First-principles data

When the reaction O-AlMe2* + H2 → O-AlHMe* + CH4 (co-reactant's ligand exchange; following O-H* + AlMe3 → O-AlMe2* + CH4; the grafted Al is bonded to one O and one OH of the surface) on α-cristobalite SiO₂(101) surface with 4.9 single silanol groups/nm² (slab area 1.63 nm² per cell) is calculated with rev-vdW-DF2//r2SCAN+rVV10 (remark: not checked against measurements), the ΔE_ads of the pre-reaction complex (negative when bound) is -0.08 eV, the reaction energy with reactants and products at infinite separation is -0.17 eV, the energy of reaction ΔEr at the most favourable site studied (reactants and products both separated) is -0.34 eV and the ΔE (separated reactants → adsorbed products, before desorption) is 0.30 eV.